Calculated properties

1. pristine Cu(111), Al atom (bonded to 3 Br, and to 3 Cu of the surface) of intact adsorbed AlBr3, coverage 1.14 per nm²: r2SCAN+rVV10 minimum Al–Br bond length 2.26 Å, largest bonded Al–Br distance 2.55 Å, d_min(Al_ads–Cu_surf) 2.45 Å, largest Al(adsorbate)–Cu(surface) bond distance 2.61 Å, perpendicular height above the outermost heavy atom of the adsorbate-free substrate 2.1 Å